{"compound": "m-hafnium(IV) oxide", "system": "complex formed by substitutional La on the Hf site and the H interstitial, total magnetization (μB): 0 for q = 0, 1 for q = -1", "method": "DD-r²SCAN", "remark": "one charge is never the lowest (negative U)", "(0/-1) level relative to the valence band maximum [eV]": 6.10, "(0/-1) level's depth below the conduction band minimum [eV]": 0.48}
{"compound": "wurtzite gallium mononitride", "space_group": "#186", "system": "substitutional Na on the Ga site, charge +1, spin 3/2, about C3v symmetry, nucleus: Ga with 4 N at 1.94 to 2.01 Å, 4.95 Å from the atom with the most spin", "method": "DD-PBE0 on HSE06 geometries", "remark": "the isotropic part lacks core polarization", "Fermi contact term for ⁶⁹Ga [MHz]": -3.06, "dipolar hyperfine coupling T(⁶⁹Ga) (A∥ = A_iso + 2T) [MHz]": 0.11}
{"compound": "diamond cubic elemental silicon", "space_group": "#227", "system": "migration of the C interstitial, path: the lowest for long-range travel, charge 0", "method": "HSE06 hybrid DFT", "remark": "the same calculation in r2SCAN missed its lab check", "ΔV_m (> 0 if the migration barrier rises under compression) [Å^3]": -5.2, "lowest slope of migration energy vs. tensile biaxial strain in the (001) plane among hop orientations [meV/%]": -91, "maximum ∂E_m/∂ε_biax over orientations, (001) plane, tensile strain positive [meV/%]": 105, "(∂E_m/∂ε)_min over orientations, uniaxial stress along [110], tension positive [meV/%]": -52, "maximum strain derivative of the migration barrier over orientations, uniaxial stress along [110] (tensile strain positive) [meV/%]": 96}
{"compound": "InGaZnO4 (amorphous)", "system": "O atom (bonded to 1 In, 1 Ga and 1 Zn at 1.86 to 2.21 Å), quenched, defect-free, sample ID 4", "method": "LAK on r²SCAN geometries", "remark": "such values missed their lab check; a learned potential made the glass", "¹⁷O quadrupole coupling C_Q (eQV_zz/h) [MHz]": -2.90}
{"compound": "one N2 molecule on free-standing monolayer h-BN with a six-atom hole (one ring) whose 6 rim atoms each carry one H", "method": "HSE06-D3(BJ) on r²SCAN+rVV10 geometries", "remark": "r2SCAN+rVV10 missed its lab check on the few such cases measured; partly strain, at r2SCAN+rVV10's lattice constant", "saddle-point energy for passage through the sheet, referenced to the gas phase [eV]": 1.63, "energy difference between the permeation transition state and the physisorbed state [eV]": 1.73}
{"compound": "Hf2In5", "space_group": "#127", "system": "geometry optimized at the r²SCAN level", "method": "HSE06 hybrid DFT", "average Fermi velocity [×10⁵ m/s]": 5.75}
{"compound": "TiO2(101) (anatase, initially bare) after HCl adsorption to a surface coverage of 3.4 per square nanometer", "system": "1.16 nm² supercell", "method": "r²SCAN+rVV10", "q_H from Bader charge analysis, averaged over added H with 1 O in the first coordination shell [e]": 0.63, "d(H-O), mean for added H bonded to 1 O [angstrom]": 0.966}
{"compound": "POF3(ads) on Ir(111)", "method": "rev-vdW-DF2", "remark": "this method missed its lab check", "adsorption energy E_ads (negative = bound) [eV]": -0.42, "formation energy (gas-phase reference states: H2O, PH3, HF, H2) [eV]": -2.17}
{"compound": "HfZrO4", "space_group": "Pc", "system": "Ta on Hf's site next to interstitial H, polar orthorhombic phase, Hf and Zr in alternate (001) planes, charge -2, C1 symmetry, atom: the defect's H, with 1 Ta, 4 O, 1 Hf and 1 Zr as neighbours", "method": "r2SCAN meta-GGA", "on-site IFC along the stiffest principal axis (rest of the lattice fixed) [eV/Å²]": 12.5, "second-largest eigenvalue of the single-atom Hessian (all other atoms frozen) [eV/Å²]": 6.50, "smallest eigenvalue of the on-site force-constant matrix with all other atoms held fixed [eV/Å²]": 2.49, "decrease in harmonic zero-point energy on replacing hydrogen with deuterium [meV]": 72}
{"compound": "two-atom system of uncharged Ti and Tc in free space", "system": "lowest-energy state found, classical scattering from the repulsive branch, as a function of c.m. collision energy", "method": "scalar-relativistic CCSD(T)", "remark": "not checked against measurements; less sure, as one determinant describes the pair poorly", "momentum-transfer cross section at 100 eV [Å²]": 3.57, "momentum-transfer cross section at 300 eV [Å²]": 2.35, "momentum-transfer cross section at 1000 eV [Å²]": 1.33, "momentum-transfer cross section at 3000 eV [Å²]": 0.676}
{"compound": "amorphous In-Ga-Zn oxide (In:Ga:Zn = 2:2:1)", "system": "In atom (bonded to 6 O; 3.36 Å from the defect) at interstitial H (charge +1; as a hydroxyl; nearest metals Ga at 2.4 Å, In at 2.5 Å, Zn at 2.8 Å, Ga at 2.9 Å and In at 3.4 Å)", "method": "LAK on r²SCAN geometries", "remark": "such values missed their lab check, which had only other elements; a learned potential made the glass", "C_Q (e²qQ/h) of ¹¹⁵In [MHz]": 254}
{"compound": "clean copper (111) surface", "system": "reaction [C4H9S]* + HfI4 → I* + [C4H9S]HfI3 at a full inhibitor layer of butanethiol (bound by BuSH → C4H9S* + ½ H2; 6.1 per nm²), less one molecule per cell,, surface cell area 1.48 nm²", "method": "optB88-vdW//r²SCAN+rVV10", "remark": "not checked against measurements; from a constrained structure, not a true saddle", "saddle-point energy relative to the isolated reactants [eV]": 0.87, "E_TS − E_IS, with the adsorbed state as initial state (IS) [eV]": 1.70}
{"compound": "wurtzite GaN with Sc on 8.33% of the cation sites", "system": "(0001) film at -3% biaxial strain, one quasi-random Ga44Sc4N48 cell, uniform polarization reversal through the layered hexagonal structure", "method": "HSE06 on r²SCAN+rVV10 geometries", "theoretical E_gap (at the transition state) [eV]": 2.98}
{"compound": "Zn at the Σ13 (510)[001] symmetric tilt grain boundary in bcc Mo", "system": "substituting on the most open Mo site, one solute atom per 0.76 nm²", "method": "r2SCAN meta-GGA", "remark": "this method missed its lab check", "impurity segregation energy with respect to the substitutional position in bulk Mo (negative = attractive) [eV]": -0.27}
{"compound": "Al2O3 (amorphous, surface OH: 7.2 nm⁻²)", "system": "band of the bend of OH bonded to two Al (the 4th highest in wavenumber of 6 such; one mode per cell), 1.1 nm² surface cell", "method": "DFT (PBEsol)", "remark": "such values missed their lab check in r2SCAN+rVV10; one small patch, and a learned potential made the glass", "harm. freq. [cm⁻¹]": 991}
{"compound": "α-quartz silicon(IV) oxide", "system": "complex formed by substitutional Zr on the Si site and an O vacancy, charge 0, atom: O with 1 Si at 1.61 Å and 1 Zr at 1.92 Å, 1.9 Å from the defect", "method": "PBEsol ΔSCF on r²SCAN geometries", "remark": "such values missed their lab check", "ΔBE(O 1s) vs. defect-free bulk [eV]": -0.81}